reaction RhCl(PF3)2* + Al* → Rh(PF3)2* + AlCl* on Rh(211) precovered with 5.6 Al per nm², lateral cell area: 1.78 nm² / RPBE//rev-vdW-DF2 (remark: an adsorbed state may be short-lived; it may split as it lands) / activation barrier from the separately adsorbed reactants 0.04 eV
reaction Ru(dmbd)(CO)3* + O* → Ru(dmbd)(CO)2* + CO2* on Ru(10-15), dmbd: 2,3-dimethylbutadiene / rev-vdW-DF2 (remark: this method missed its lab check; the barrier may be far too high, as the path may not begin at the reactant's lowest pose; only an estimate, as no saddle converged) / activation barrier from the separately adsorbed reactants 1.41 eV
the reaction Si2H6* + F* → SiH3SiH2* + HF* on Si-terminated PtSi(011) (axes b < a < c) precovered with 5.1 F per nm², 1.58 nm² cell / optB88-vdW//rev-vdW-DF2 (remark: the same calculation in rev-vdW-DF2 missed its lab check on clean surfaces' barriers; it may split as it lands; the surface itself rearranges; only an estimate, as no saddle converged) / activation barrier from the separately adsorbed reactants 1.91 eV
the reaction Si3H8* + F* → SiH3SiH2SiH2* + HF* on Ru/Si-terminated CsCl-type RuSi(110) precovered with 12.3 F per nm², 0.97 nm² cell / RPBE//rev-vdW-DF2 (remark: the surface itself rearranges; the layer rearranges into a lower form than its reference; an adsorbed state may be short-lived; it may split as it lands; the layer has a lower arrangement that the search missed; the barrier may be too high, as the path starts above the reactants' lowest state; may include a further rebuilding of the surface) / activation barrier from the separately adsorbed reactants 2.74 eV
Langmuir–Hinshelwood reaction between Al(N(CH3)2)2* and RuCl2(CO)3* yielding Al(N(CH3)2)2Cl* and RuCl(CO)3* on the Al/Ru-terminated RuAl(110) slab / RPBE//rev-vdW-DF2 (remark: the barrier may be too low, as DFT didn't follow the whole path) / activation barrier from the separately adsorbed reactants 0.61 eV
the reaction Ta(NH)Br3* + H* → Ta(NH)Br2* + HBr* on N-terminated ε-TaN(10-11) / optB88-vdW//rev-vdW-DF2 (remark: the same calculation in rev-vdW-DF2 missed its lab check; the path's real top is probably higher; only an estimate, as no saddle converged) / activation barrier from the separately adsorbed reactants 1.78 eV
reaction Ni(iPr-amd)2* + H* → Ni(iPr-amd)* + HiPr-amd* on Si-terminated NiSi2(111), HiPr-amd: N,N'-diisopropylacetamidine, iPr-amd: N,N'-diisopropylacetamidinate / RPBE//rev-vdW-DF2 (remark: the path may rise further; only an estimate, as no saddle converged) / activation barrier from the separately adsorbed reactants 1.82 eV
reaction H2* + Cl* → HCl* + H* on Si-terminated C54-TiSi2(111) precovered with 10.3 Cl per nm², lateral cell area: 1.36 nm² / RPBE//rev-vdW-DF2 (remark: the surface itself rearranges; the layer rearranges into a lower form than its reference; an adsorbed state may be short-lived; the layer has a lower arrangement that the search missed; the barrier may be far too high, as the path may not begin at the reactant's lowest pose; may include a further rebuilding of the surface; a lower path, on which other bonds change too, may exist) / activation barrier from the separately adsorbed reactants 1.82 eV / reverse activation barrier from the separately adsorbed products 1.95 eV
reaction of adsorbed Si2H6 with adsorbed Br to form adsorbed SiH3SiH2 and HBr on the Si-terminated (210) surface of HfSi (lattice constants b < c < a) / rev-vdW-DF2 (remark: this method missed its lab check; an adsorbate has partly split) / activation barrier from the separately adsorbed reactants 1.71 eV
reaction Ni(iPr-amd)2* + H* → Ni(iPr-amd)* + HiPr-amd* on Ni/Si-terminated NiSi(111), HiPr-amd: N,N'-diisopropylacetamidine, iPr-amd: N,N'-diisopropylacetamidinate / optB88-vdW//rev-vdW-DF2 (remark: the same calculation in rev-vdW-DF2 missed its lab check; the surface itself rearranges) / activation barrier from the separately adsorbed reactants 1.10 eV
step Ni(CH2CHCH2)2* + H* → Ni(CH2CHCH2)* + CH3CHCH2* on the Ni-terminated δ-Ni2Si(100) surface (axis setting b < a < c) / rev-vdW-DF2 (remark: this method missed its lab check; the barrier may be far too high, as the path may not begin at the reactant's lowest pose) / activation barrier from the separately adsorbed reactants 0.81 eV
reaction Ni(tmeda)Cl* + AlH(CH3)2Cl* → Ni(tmeda)(CH3)Cl* + AlH(CH3)Cl* on Al-terminated Ni2Al3(10-11), tmeda: tetramethylethylenediamine / RPBE//rev-vdW-DF2 (remark: the barrier may be far too high, as the path may not begin at the reactant's lowest pose) / activation barrier from the separately adsorbed reactants 1.93 eV
step in which adsorbed Al(CH3)2Cl and adsorbed Ti(CH3)Cl3 react to give adsorbed Al(CH3)2Cl2 and adsorbed Ti(CH3)Cl2 on Al-terminated Al3Ti(110) / RPBE//rev-vdW-DF2 (remark: an adsorbate has partly split; further bonds break past the saddle) / activation barrier from the separately adsorbed reactants 0.88 eV
cyclo[CH(O)CHCHCHCHCH]_ad + O_ad → cyclo[CCHCH(O)CHCHCH]_ad + OH_ad on the (110) surface of W / r²SCAN+rVV10//rev-vdW-DF2 (remark: the same calculation in rev-vdW-DF2 missed its lab check) / activation barrier from the separately adsorbed reactants 1.65 eV
Al(CH3CH(CH2)CH3)2* + ZrF4* → Al(CH3CH(CH2)CH3)2F* + ZrF3* on Al-terminated D0_23 ZrAl3(110) / rev-vdW-DF2 (remark: this method missed its lab check; the saddle has no imaginary mode on a rigid slab) / activation barrier from the separately adsorbed reactants 0.96 eV
reaction WO2Cl2* + Si* → WO2Cl* + SiCl* on Si-terminated tetragonal WSi2(112) precovered with 12.9 O per nm², lateral cell area: 1.24 nm² / rev-vdW-DF2 (remark: this method missed its lab check on clean surfaces' barriers; the surface itself rearranges; an adsorbed state may be short-lived; it may split as it lands; the layer rearranges into a higher form than its reference, and a lower one may exist; the barrier may be far too high, as the path may not begin at the reactant's lowest pose; may include a further rebuilding of the surface; only an estimate, as no saddle converged) / activation barrier from the separately adsorbed reactants 3.56 eV
reaction Hf(NH2)CpCl2* + H* → Hf(NH2)CpCl* + HCl* on Hf/N-terminated HfN(100) / RPBE//rev-vdW-DF2 (remark: freeing the products takes more than this barrier; only an estimate, as no saddle converged; a reactant or product has no intact minimum) / activation barrier from the separately adsorbed reactants 2.31 eV
surface reaction MoCl5* + SiI3* → MoCl4* + SiClI3* on an Mo/Si-terminated (110) slab of tetragonal MoSi2 / rev-vdW-DF2 (remark: this method missed its lab check) / activation barrier from the separately adsorbed reactants 1.07 eV
reaction of adsorbed TiI4 with adsorbed SiI3 to adsorbed TiI3 and adsorbed SiI4 on Si-terminated TiSi(210) (axes b < c < a) / optB88-vdW//rev-vdW-DF2 (remark: the same calculation in rev-vdW-DF2 missed its lab check; an adsorbate has partly split; further bonds break past the saddle) / activation barrier from the separately adsorbed reactants 0.51 eV
step acac + O → CH3C(O)CHC(CH2)O + OH with all species adsorbed on iridium (100), acac: acetylacetonate / r²SCAN+rVV10//rev-vdW-DF2 (remark: the same calculation in rev-vdW-DF2 missed its lab check) / activation barrier from the separately adsorbed reactants 0.94 eV
NH3* + F* → NH2* + HF* on CoSi2(110) (Co/Si termination) / optB88-vdW//rev-vdW-DF2 (remark: the same calculation in rev-vdW-DF2 missed its lab check) / activation barrier from the separately adsorbed reactants 1.48 eV
reaction MoO2F2* + Al* → MoO2F* + AlF* on Mo(110) precovered with 14.3 Al per nm², lateral cell area: 1.12 nm² / r²SCAN+rVV10//rev-vdW-DF2 (remark: the same calculation in rev-vdW-DF2 missed its lab check on clean surfaces' barriers; an adsorbed state may be short-lived; it may split as it lands; the path may rise further; only an estimate, as no saddle converged; further bonds break past the saddle) / activation barrier from the separately adsorbed reactants 1.13 eV
reaction SiH4* + F* → SiH3* + HF* on Si-terminated IrSi(011) (axes b < a < c) precovered with 5.1 F per nm², lateral cell area: 1.57 nm² / r²SCAN+rVV10//rev-vdW-DF2 (remark: the same calculation in rev-vdW-DF2 missed its lab check on clean surfaces' barriers; an adsorbed state may be short-lived; it may split as it lands; the surface itself rearranges; the layer rearranges into a higher form than its reference, and a lower one may exist; the barrier may be too high, as the path starts above the reactants' lowest state; DFT didn't follow the whole path) / activation barrier from the separately adsorbed reactants 0.77 eV
step in which adsorbed AlH(CH3)2Cl and adsorbed NiCl react to give adsorbed AlH(CH3)Cl and adsorbed Ni(CH3)Cl on Al-terminated NiAl(100) / RPBE//rev-vdW-DF2 (remark: a bond is so stretched that an adsorbate may be little more than its pieces) / activation barrier from the separately adsorbed reactants 0.66 eV